Simulation summary

Formula  Case  Functional  Remark  Work function of the bare surface [eV]
clean Al(111)  ordered monolayer of the phosphonic acid C4H11O3P (R-PO(OH)2 → RPO3H* + ½ H2, R = butyl), surface density 3.63 molecules per nm², 1 in each cell  BEEF-vdW on rev-vdW-DF2 geometries  not checked against measurements  4.29